DFT results

| Crystal | Space group | System | Functional | Remark | Result | experimental value |
|---|---|---|---|---|---|---|
| NaRbF₂ | R-3m, rhombohedral | same cell size and shape as CsNaF₂ | HSE06@PBE | - | calculated lowest direct band-gap energy E_dir 7.221 eV | - |
| AlGa₄In₃S₈ | P3m1, trigonal | - | PBE+D3(BJ) | - | directionally averaged hole effective mass (harmonic mean) 0.420 m_e | - |
| La3YO6 | P3m1 | +1% biaxial strain in the (0001) plane | DFT-PBEsol | - | calculated lowest direct band-gap energy E_dir 3.871 eV | - |
| CoPdPt₂Si₄ | Pm, monoclinic | - | DFT-PBE | - | N(E) within ~0.2 eV of E_F 0.290 states/eV per atom | - |
| HfNbC2 | Fd-3m | - | DFT-r2SCAN | doubtful: it includes the strain energy of another functional's geometry | energy relative to the R-3m ordering -0.617 meV/atom | - |
| Pd₄CaBaAs₄ | I4/mmm, tetragonal | - | DFT (LDA) | doubtful: it includes the strain energy of another functional's geometry | formation energy -0.71 eV/atom | - |
| δ-MoN | P6₃mc, hexagonal | -0.5% (0001) biaxial strain | PET-OMAD-S (machine-learned potential) | - | strain energy per atom 0.814 meV/atom; average in-plane stress (tensile positive) -2.700 GPa | - |
| Li2VBiO6 | R3 | +2% biaxial strain in the (0001) plane | DFT-PBEsol | - | cell length a 5.313 angstrom; cell length c 13.98 angstrom; ρ_calc 5.390 g/cm³; mean NN distance 1.941 angstrom; smallest first-neighbour distance of bismuth 2.074 angstrom; d_max from Bi to its first coordination shell 2.229 angstrom | - |
| In₂ZnO₄ | Pnma, orthorhombic | - | DFT-PBEsol | - | effective mass of electrons 0.22 m_e | - |
| Al₅In₃N₈ | P3m1, trigonal | sheared by +2.25% between the [1-100] and [0001] axes | DFT-PBEsol | - | effective mass of electrons 0.19 m_e | - |
| V₂Nb₃CN₄ | R-3m, rhombohedral | - | PET-OMat-S (machine-learned potential) | without LO-TO splitting | highest optical phonon frequency at Γ 642 cm⁻¹ | - |
| B₃P₂Sb | Cmc2₁, orthorhombic | - | DFT-PBEsol | - | calculated lowest direct band-gap energy E_dir 0.457 eV | - |
| NiCoPd₂Ge₂Si₂ | Pm, monoclinic | - | revPBE | - | N(E) within ~0.2 eV of E_F 0.292 states/eV per atom | - |
| Cu₂ThGe₂ | P4/nmm, tetragonal | - | DFT-PBEsol | - | lowest ω_opt(Γ) (< 0 if imaginary) 41.46 cm⁻¹ | - |
| TiZrSn₂O₆ | P4/mmm, tetragonal | - | DFT-PBE | - | calculated electronic band gap 1.20 eV | - |
| LiAuSe | P4/mmm, tetragonal | - | DFT-PBE | - | formation energy -0.38 eV/atom | - |
| BiAl₂Se₄ | P4/nnc, tetragonal | same cell size and shape as Ga₂BiSe₄ | MS2 | - | effective mass of electrons 0.64 m_e | - |
| BeAgP | P4/nmm, tetragonal | - | WC | doubtful: it includes the strain energy of another functional's geometry | formation energy -0.03 eV/atom | - |
| In₄ZnMgO₈ | F-43m, cubic | - | PW91 | - | calculated electronic band gap 1.39 eV | - |
| SiO₂ | P6₂22, hexagonal | - | rSCAN | doubtful: it includes the strain energy of another functional's geometry | formation energy -3.06 eV/atom | SiO2 (α quartz, P3121): formation enthalpy -911 kJ/mol (298.15 K) |
| Al₂PtTi | Pmn2₁, orthorhombic | - | PET-OMat-S (machine-learned potential) | - | arithmetic mean of the Voigt and Reuss shear moduli 42.37 GPa; Young's modulus (Voigt–Reuss–Hill average) 114.9 GPa | - |
| Sb₂TeSe | P3m1, trigonal | - | MACE-MPA-0 (machine-learned potential) | doubtful: it includes the strain energy of another functional's geometry | formation energy -0.15 eV/atom | - |
| WS2 | - | sheet | DFT-PBE | - | lowest ω_opt(Γ) (< 0 if imaginary) 285.3 cm⁻¹ | - |
| Ag2MnSe2O8 | C2/c | - | DFT-r2SCAN | - | maximum spin magnetic moment on a single atom 4.560 μ_B | - |